DFT results

We ran DFT (r2SCAN) on YV6Ge6 (P6/mmm) and found that its abs. cross section per particle volume (small sphere in water, 400–700 nm) is 13 μm²/μm³ and its abs. cross section per particle volume (small sphere in water, 700–1350 nm) is 5.3 μm²/μm³.
When tetragonal Pd₉Cu₂In (#123) is calculated with DFT (r2SCAN), the abs. cross section per particle volume (small sphere in water, 400–700 nm) is 19 μm²/μm³ and the abs. cross section per particle volume (small sphere in water, 700–1350 nm) is 3.8 μm²/μm³.